Relaxed structures from a DFT study of GaAlAs2 (P-4m2) with Te on 6.25% of the As sites (1.4×10²¹ cm⁻³); ordered alloy, periodic array of neutral dopants, at the undoped r2SCAN lattice

They can include metastable forms, forms that only their symmetry keeps from distorting, and reference structures, such as a clean host or a free molecule. Many lattices were held, and may come from another functional.

A doped cell (Al8Ga8As15Te), relaxed in r2SCAN on the undoped crystal's lattice:
{"group": "Fmm2", "cell": {"a": 16.057, "b": 16.057, "c": 11.338}, "sites": [["Al", "8c", 0, 0.124, 0.1257], ["Al", "8c", 0, 0.1353, 0.6144], ["Al", "16e", 0.2497, 0.126, 0.6259], ["As", "4a", 0, 0, 0.2491], ["As", "8b", 0.25, 0.25, 0.2494], ["As", "8c", 0, 0.2481, 0.2503], ["As", "8d", 0.2477, 0, 0.2475], ["As", "16e", 0.1254, 0.1271, 0.0029], ["As", "16e", 0.1265, 0.1253, 0.4986], ["Ga", "8d", 0.1239, 0, 0.3743], ["Ga", "8d", 0.1376, 0, 0.8876], ["Ga", "16e", 0.1257, 0.2499, 0.8738], ["Te", "4a", 0, 0, 0.7503]]}
